Simulation summary

We ran HSE06 on a pair made of Ti incorporated on the Al sublattice and S incorporated on the N sublattice in wurtzite AlN (charge +1, spin 1/2, about Cs symmetry, nucleus: Al with 4 N at 1.86 to 1.94 Å, 2.76 Å from the atom with the most spin, mean of 2 alike) (remark: the isotropic part lacks core polarization) and found that its smallest-magnitude principal component of A(²⁷Al) is 11.7 MHz, its intermediate-magnitude principal value of the ²⁷Al hyperfine tensor is 12.8 MHz and its largest-magnitude principal value of the ²⁷Al hyperfine tensor is 13.2 MHz.